Computed values

Compound & Space group & Case & Functional & Average volume per atom [A^3/atom] \\
\hline
Ba2PdAuP2 & P-6m2 & at 6 GPa & MACE-MPA-0 (machine-learned potential) & 23.4 \\
TeBr3 & Cm & at p = 2 GPa & optB88-vdW & 31.4 \\
BaCa2As2 & P-3m1 & - & DFT-r2SCAN & 33.0 \\
BiTeF & R-3m & - & DFT-PBEsol & 25.9 \\
Cs2AcLaTeS3 & Pm & - & SCAN+rVV10 & 36.0 \\
SnGe5 & P3m1 & at p = 6 GPa & GFN1-xTB (tight binding) & 23.7 \\
ordered Ga0.5Al0.5P0.5As0.5 & R3m & - & PET-OMAD-S (machine-learned potential) & 21.5 \\
InGa2AsSb2 & P3m1 & -4.5% biaxial strain in the (10-10) plane & DFT-HSE06 & 27.3 \\
Al3AsSb2 & P-4m2 & - & DFT-PBEsol & 27.0 \\
SrHe2TiF6 & Fm-3m & - & r2SCAN+D3(BJ) & 15.7 \\
HfZrRu2Sb2 & P-4m2 & -1.2% uniaxial strain along [110] & DFT-HSE06 & 20.5 \\
YWO4 & Cmmm & - & MACE-MPA-0 (machine-learned potential) & 13.6 \\